DFT results

## TiCr2 (space group Fd-3m), +2.4% uniaxial strain along [111]
hybrid DFT (HSE06) results
calculated bandgap: 0.0 eV